r2SCAN with semicore states gives a Ga atom (bonded to 5 O at 1.85 to 2.07 Å) in amorphous multicomponent oxide with In, Ga and Zn cations in a mole ratio of 1:3:2 (pristine structure from quench run 1) (remark: such values missed their lab check; a learned potential made the glass) a ⁷¹Ga quadrupolar coupling constant C_Q of 12.5 MHz.
DD-PBE0 gives H interstitial in 10:1:1 (In:Ga:Zn) amorphous In-Ga-Zn oxide (structure 7, 177 atoms per cell) (remark: a learned potential made the glass; the activation energy is too high, to judge by measurements) a migration energy for long-range transport measured from the global-minimum site, charge state +1 of 1.45 eV.